Computed values

crystal	space group	case	theory	N↑ − N↓ summed over all C atoms [electrons]	N↑ − N↓ summed over all Ge atoms [electrons]
C	Fd-3m	Ge on C's site next to a vacancy of C, charge +1, spin 1/2, about C2h symmetry	r²SCAN on HSE06 geometries	1.01	-0.01